crystal	symmetry	case	theory	remark	result
ScGa	P21/m	-	GGA-PBEsol	-	DOS near EF (about ±0.4 eV) 0.808 states/eV per atom
Zn4N	#221	-	vdW-DF2	-	DOS near EF (about ±0.4 eV) 0.454 states/eV per atom
Ti4ScHf3P4	#107	-	r²SCAN+SOC	-	DOS near EF (about ±0.4 eV) 0.511 states/eV per atom
TiHfTe4	#44	-	r²SCAN	doubtful: the cell's symmetry or starting geometry may have kept it from a lower structure	DOS near EF (about ±0.4 eV) 0.515 states/eV per atom
Hf2Ti3MoN6	P-3m1	-	BEEF-vdW	-	DOS near EF (about ±0.4 eV) 0.518 states/eV per atom
HfKTe2	#160	-	HSE	-	DOS near EF (about ±0.4 eV) 0.405 states/eV per atom
NbHfN2	#164	superlattice, 2/2 stacking	HSE	-	DOS near EF (about ±0.4 eV) 0.169 states/eV per atom
AlFeMn	#42	-	GGA-PBEsol	-	DOS near EF (about ±0.4 eV) 1.072 states/eV per atom; spin polarization near EF 8.63 %; highest spin moment of any atom 0.291 μ_B
Cu3Si	P4/mmm	-	LDA	-	DOS near EF (about ±0.4 eV) 0.295 states/eV per atom
Au4Nb	#12	-	r²SCAN	-	DOS near EF (about ±0.4 eV) 0.712 states/eV per atom; Hill-averaged shear modulus GH 24.04 GPa; modulus of elasticity (Hill average) 68.96 GPa; highest Γ-point phonon frequency of the simulation cell 173.3 1/cm; Poisson's ratio (Hill) 0.434; longitudinal wave velocity of the polycrystalline aggregate 3.503 km/s
In3Zn3PtPd2Zr3	#44	-	r²SCAN+D3(BJ)-ATM	-	DOS near EF (about ±0.4 eV) 0.347 states/eV per atom
ZnCaBa2	#35	-	WC	-	DOS near EF (about ±0.4 eV) 1.194 states/eV per atom
SnGaMn	#107	+1.5% (001) biaxial strain	r²SCAN	-	DOS near EF (about ±0.4 eV) 0.533 states/eV per atom; highest Γ-point phonon frequency of the simulation cell 173.6 1/cm; highest spin moment of any atom 3.982 μ_B
B2 PdSc	-	-	GGA-PBEsol	-	DOS near EF (about ±0.4 eV) 0.718 states/eV per atom
Hf4S5Te3	#6	under uniaxial strain of +1.6% in the [100] direction	r²SCAN+D3(BJ)	-	DOS near EF (about ±0.4 eV) 0.121 states/eV per atom; ΔE vs. the undeformed cell 2.171 meV/atom; uniaxial normal stress (compression negative) 1.691 GPa
HfWSe3Te	#156	cell parameters taken from WTiSe3Te	HSE	-	DOS near EF (about ±0.4 eV) 0.305 states/eV per atom